crystal, space group, functional, remark, direct absorption edge (α = 1 μm⁻¹) [eV], calculated onset–gap separation (E_onset − E_gap) [eV], direct absorption edge (α = 10 μm⁻¹) [eV], direct optical absorption coefficient α at λ = 589 nm [per μm], limiting efficiency of a 0.5-micrometre-thick solar cell based on the direct absorption spectrum [%]
Rb2Ca2Si3O9, Pc, r2SCAN shifted to the HSE06 gap, -, 6.48, 0.68, 7.56, 0.00, 0.0
C11H11ClN2O4, P21, r2SCAN+rVV10 shifted to the HSE06 gap, -, 5.17, 0.23, 5.34, 0.00, 0.0
Sr2I3Br, C2/m, r2SCAN+rVV10 shifted to the HSE06 gap, -, 4.97, 0.13, 5.44, 0.00, 0.0
monoclinic PbHf(AsO₄)₂, C2/m, r2SCAN shifted to the HSE06 gap + SOC, -, 5.18, 0.09, 5.34, 0.00, 0.0
rhombohedral neodymium oxyfluoride, -, r2SCAN shifted to the HSE06 gap, 4f levels left out, 6.05, 0.03, 7.03, 0.00, 0.0
orthorhombic Sr₂CrO₄, Pnma, r2SCAN+U shifted to the HSE06 gap, -, 3.38, 0.31, 3.75, 0.00, 1.8
orthorhombic RbLiAg₂Cl₄, I222, r2SCAN+rVV10 shifted to the HSE06 gap, -, 4.10, 1.19, 4.78, 0.00, 0.0
tetragonal Na₂LiOCl, P4/mmm, r2SCAN shifted to the HSE06 gap, -, 4.60, 0.04, 5.53, 0.00, 0.0
monoclinic TlCeNbO₅, C2/c, r2SCAN shifted to the HSE06 gap, -, 3.67, 0.22, 4.36, 0.00, 0.7
orthorhombic LiPbPO₄, Pna2₁, r2SCAN shifted to the HSE06 gap + SOC, -, 4.88, 0.43, 5.14, 0.00, 0.0
Zn2Fe(PO4)2·4H2O, P21/c, r2SCAN+U shifted to the HSE06 gap, -, 6.12, 2.45, 6.76, 0.00, 0.0
triclinic C₁₀H₂₀MoN₂O₂, P1̄, r2SCAN+rVV10 shifted to the HSE06 gap, -, 3.08, 0.01, 3.08, 0.00, 1.8
rhombohedral KGaAl₂Br₈, R3̄, r2SCAN+rVV10 shifted to the HSE06 gap, -, 4.79, 0.18, 4.98, 0.00, 0.0
GeS2F12, Pnnm, r2SCAN+rVV10 shifted to the HSE06 gap, -, 7.31, 0.06, 7.51, 0.00, 0.0
angelellite (Fe4O3(AsO4)2), P-1, r2SCAN+U shifted to the HSE06 gap, -, 3.45, 0.05, 3.66, 0.00, 1.5
BiHfSbO6, P-31c, r2SCAN shifted to the HSE06 gap, -, 3.79, 0.30, 4.66, 0.00, 0.7